Computed values

r2SCAN+rVV10 gives the surface obtained from the bare (111) face of bixbyite-structured In₂O₃ by exchanging 6.8 O per nm² for 2 F apiece (1.78 nm² supercell) (remark: a rebuilt layer, which a real surface needn't reach) a broken back-bond count per simulation cell of 3.
r2SCAN+rVV10 predicts that α-quartz SiO₂(0001) terminated by 9.7 geminal silanols per nm², after OH → Cl exchange of 6.3 per nm² (1.44 nm² supercell) has a broken back-bond count per simulation cell of 0.0.
r2SCAN+rVV10 predicts that Si(111)-H surface with 6.9 nm⁻² of additional adsorbed H on top of one H per top Si atom (1.15 nm² supercell) (remark: a rebuilt layer, which a real surface needn't reach) has a broken back-bond count per simulation cell of 5.
r2SCAN+rVV10 predicts that initially bare Mo(110), after adsorbing 3.6 Br per nm² (0.84 nm² cell) has a broken back-bond count per simulation cell of 0.0.